Mo4 Nb5 Ti2 (C2/m, #12); DFT (r2SCAN); elastic tensor component C$_{46}$: 20.5 GPa